DFT results

Y2CuO4 (Cmce), (311) surface by r²SCAN+U+rVV10 (remark: may be polar) => surface energy per unit area 1.58 J m⁻²
Ag3V4O12 (C2/m) by r2SCAN => V/N 12.9 Å^3/atom
Ni12Cu2Al13Ge2 (nickel copper aluminum germanide) (P-3m1) by r2SCAN => V/N 12.2 Å^3/atom
Ni3Ru2Al6 (P-3m1), (0001) surface, no spin by r2SCAN => surface energy per unit area 1.85 J m⁻²
Zr3B2CS2 (P3m1) by r2SCAN => E_form -1.16 eV per atom
Sc7Ti22TaW3N33 (Cm) by r2SCAN => V/N 9.9 Å^3/atom
Fe3GaB4 (Pmmm), (112) surface by r2SCAN => surface energy per unit area 1.54 J m⁻²
Pt3In3Ge4 (platinum indium germanide) (Im-3m), (111) slab by r2SCAN => work function Φ 4.20 eV
Lu7MgAl7SiO24 (P1) by r2SCAN => V/N 9.7 Å^3/atom
Cr4ZrN5 (R-3m), (10-14) surface by r2SCAN => work function Φ 3.79 eV
LuAgSe2 (lutetium silver selenide) (Pnma), (011) slab by r2SCAN => surface energy per unit area 0.53 J m⁻²
Sr2HfTiO6 (P21/c), (100) surface by r2SCAN => surface energy per unit area 1.30 J m⁻²
InSe (indium selenide) (Pnnm) by r²SCAN+rVV10 => E_form -0.64 eV per atom [observed: InSe (phase not stated): formation enthalpy -118 kJ/mol (298.15 K)]
ReI3 (rhenium iodide) (P21/m) by r²SCAN+rVV10 => bulk elastic modulus 14 GPa
TlAg6Cu6Al11S24 (P1) by r²SCANh => net magnetization 0.00 μB/atom
pyrite IrTe2 by r²SCAN+rVV10 => rigidity modulus 63 GPa, Young's modulus E 163 GPa
Fe4As5Se3 (P1) by r2SCAN => rigidity modulus 96 GPa, Young's modulus E 227 GPa
AcIrO3 (actinium iridium oxide) (Pnma) by HSE06 => theoretical bandgap energy 2.36 eV
Ag2S (silver sulfide) (Fd-3m) by HSE06 => theoretical bandgap energy 0.00 eV [observed: Ag2S (P21/c): band gap 1.06 eV]
CuS2 (copper sulfide) (Pa-3) by r2SCAN => mass per unit volume 4.38 g/cc, formation energy ΔE_cp relative to the most competing phases 10 meV atom⁻¹, atomisation energy per atom 3.45 eV per atom, DOS at the Fermi level 0.48 per eV per atom [observed: density 4.24 g/cm³ (pyrite type)]
Ni2IrGa3 intermetallic (Cmmm) by r2SCAN => mass per unit volume 9.57 g/cc, formation energy ΔE_cp relative to the most competing phases 6 meV atom⁻¹, atomisation energy per atom 4.57 eV per atom, DOS at the Fermi level 0.32 per eV per atom
MnFeCo2 (Fm-3m) by r2SCAN => E_form -0.20 eV per atom
Fe2As (iron arsenide) (R-3m), (0001) slab, slab: large by RPBE => E_ads(H) from RPBE -0.58 eV, E_ads(Cl) from RPBE -0.83 eV, RPBE adsorption energy difference E_ads(H) − E_ads(Cl) 0.25 eV
CoIrGa2 (P4/mmm) by r2SCAN => maximum magnetic moment on an individual atom 1.26 μB, spontaneous magnetization 0.00 T, magnitude of the spin polarisation P at the Fermi energy 0.00 %, E(lowest non-FM order) − E(FM) -43.5 meV per magnetic atom